First-principles data

ordered Ge$_{0.5}$Si$_{0.5}$O$_{2}$ (space group Cmmm) was studied in DFT (r2SCAN), where its wavenumber of the lowest-lying optical phonon at the Brillouin zone centre (negative if imaginary) equals 195.7 cm⁻¹, its lattice thermal conductivity (κ$_{xx}$ + κ$_{yy}$ + κ$_{zz}$)/3 at room temperature equals 52.49 W/m-K and its orientation-averaged phonon thermal conductivity at room temperature for isotopically pure material equals 54.91 W/m-K.
ordered Sc$_{0.6}$Ga$_{0.2}$Al$_{0.2}$N (space group R3m) was studied in PET-OMat-S (machine-learned potential), where its compression modulus equals 146 GPa.